| Formula | Space group | System | Functional | Result |
|---|---|---|---|---|
| β-TeO$_3$ | - | - | LDA | calculated minimum direct energy gap 1.258 eV |
| LaLuCu$_2$O$_2$Se$_2$ | P4mm | biaxial ε$_∥$ = -1%, (100) plane | PBEsol | strain energy 1.769 meV atom⁻¹; average in-plane stress (tensile positive) -1.755 GPa |
| TiGe$_3$C$_4$ | R3m | - | PBEsol | B$_0$ 178 GPa |
| Rb$_2$GaH$_5$ | I4mm | - | HISS | cell volume per atom 18.2 Å^3/atom |